With r2SCAN+rVV10, we obtain for adsorbed CO₂ on amorphous SiO₂ at an OH coverage of 4.1 groups per nm² (undissociated, 0.69 molecules/nm²) (remark: this method missed its lab check; one small patch, and a learned potential made the glass; the surface is metastable, as it has a lower form; at best metastable, as a reacted form is lower in r2SCAN+rVV10) an adsorption energy (negative if bound) of -0.40 eV.